1. Fe$_{2}$MoB$_{4}$ (space group Immm): optB86b-vdW DOS near E$_{F}$ (about ±0.2 eV) 0.542 states/eV per atom, spin polarization ratio near the Fermi energy -61.00 %, largest local magnetic moment (spin contribution) 0.708 μ_B
2. Bi2Sb2SeSTe4, neutral Te vacancy (site 4 of 4) in a sheet, 20-atom cell: RPBE+D3 (remark: doubtful) EA 4.87 eV
3. ZrTaB2 (space group R-3m), neutral Ta vacancy, 28-atom cell, from the pure elements: GGA-PBE ΔE$_{f}$ 7.26 eV
4. Bi2Te3-type In2Te3 (space group R-3m), sheet, 2 layers: LDA DOS near E$_{F}$ (about ±0.2 eV) 0.371 states/eV per atom